DFT results

amorphous SiO2 with a surface OH density of 4.1 nm⁻², band of the Si-O stretch of OH bonded to Si (mixed with the motion of the slab's own bonds; the higher in wavenumber of 2 such; one mode per cell) at the reacting site before the step O-H* + O-HfCl3* → (O)2HfCl2* + HCl (earlier: HfCl4 binds at O-H and loses Cl as HCl), 1.5 nm² supercell; rev-vdW-DF2 (remark: one small patch, and a learned potential made the glass); mean length of the stretching bonds 1.603 Å
Si(001)-2×1 with adsorbed H on all spectator sites, band of the antisymmetric C-H stretch of CH3 bonded to Ge (2 modes per cell) at the reacting site after the step SiH3CH3(g) → SiH3* + CH3* (at the two atoms of one dimer (bare Ge and bare Ge)), 2.4 nm² supercell; rev-vdW-DF2 (remark: the product may have lower forms); mean length of the stretching bonds 1.100 Å